Computed values

With DFT (r2SCAN), we obtain for an In atom (neighbours O at 2.08, 2.09, 2.17, 2.18 and 2.23 Å; nearest metal Ga at 2.96 Å; 4.73 Å from the defect) at an O vacancy with one H 3.2 Å away (charge 0; as H on metal; the missing O was bonded to 3 In and 1 Ga; the metals nearest to the vacant site are In at 1.9 Å, Zn at 2.1 Å, In at 2.3 Å, Ga at 3.0 Å and Ga at 3.5 Å) in amorphous InGaZnO4 of low density (5.53 g/cm³) (remark: a learned potential made the glass; this form is never the stable one in HSE06) a s contribution to the local spin moment in the PAW sphere of 0.004 electrons, an α minus β p-electron population in the atom's PAW sphere of 0.001 electrons and a local d spin magnetization in the PAW sphere of 0.001 electrons.